DFT results

* ZnPtMg (space group Pm): vdW-DF2 cell volume per atom 17 Å³/atom